First-principles data

Calculations on the etch step *Ru + *Br → RuBr(g) (the Ru is an adatom, and takes Br from the terrace) on RuAl(110) with a terrace Br coverage of 1.0 nm⁻² (surface unit cell of 1.00 nm²) with RPBE//r²SCAN+rVV10 (remark: not checked against measurements; its electronic state is in doubt; r2SCAN+rVV10's magnetism here may be an artefact; the open-shell product is less sure) yield a ΔE_rxn including desorption of the products of 4.23 eV and an energy of the desorbed gaseous product relative to its adsorbed state of 4.60 eV.